Calculated properties

4H-SiC [P63mc], Mg on Si's site next to P on C's site, 4H polytype, charge +2, spin 3/2, on the quasi-cubic site of C and the quasi-cubic site of Si, about C3v symmetry by r2SCAN on HSE06 geometries (remark: such values missed their lab check; not corrected for spin contamination) → axial ZFS D$_{SS}$ from the spin-spin interaction alone 560 MHz, magnitude of the transverse zero-field splitting from dipolar spin-spin coupling alone 0.00 MHz